N12-SX predicts that MgCePd2P2 in #164 has a calculated smallest direct gap of 0.665 eV. r²SCAN predicts that NaCuSe in #194 has a formation energy of -0.74 eV per atom. r2SCAN+rVV10 gives C20H16Br2 in #2 (+1.6% isotropic strain within the (001) plane) a calculated smallest direct gap of 3.387 eV. PBEsol gives Fe2P2O7 in #14 (remark: doubtful: the gap is so narrow that the bands may be crossed or inverted) a calculated band gap of 0.08 eV. HSE06 gives ordered Sr0.5Ca0.5Se2 in #125 a density of 4.698 g/cm³, a mean distance to the nearest neighbour of 2.640 Å, a lattice constant a of 6.342 Å, a lattice constant c of 7.797 Å and a mean distance from the Se site to its first shell of neighbours of 2.385 Å. r²SCAN gives Ti3Si2GeN8 in Cm (at 10 GPa) (remark: doubtful) a hole mass (harmonic mean over directions) of 0.789 m_e. HSE06+D3 gives AlSCl in R3m (+1.6% uniaxial strain along [11-20]) an onset of strong absorption (10 per μm) of 6.023 eV, a reflectance at 589 nm of 9.995 %, a refractive index at 589 nm of 1.925, an extinction coefficient at 589 nm of 0.000, a refractive index at 193 nm of 2.692 and an extinction coefficient at 193 nm of 0.287. MS1 predicts that Bi in #62 (remark: doubtful) has a calculated band gap of 0.00 eV. Experimentally, Bi (phase not stated) has a band gap of 0.8 eV (monolayer, planar honeycomb bonded to SiC(0001), topologically nontrivial gap). PBEsol+D3(BJ) gives ZnInGaSe3Te in #1 (+1.2% strain applied along the [100] axis) a hole mass (harmonic mean over directions) of 0.282 m_e. PBE predicts that ScV2BSi in #63 has a formation energy of -0.28 eV per atom. SevenNet-l3i5 (machine-learned potential) predicts that CuMoSe4 in #1 (P1 ordering, 67% unlike pairs) has a formation energy of -0.19 eV per atom. rSCAN gives Bi2O2S in #58 (+1.5% isotropic strain within the (100) plane) a mean electron effective mass of 0.22 electron masses.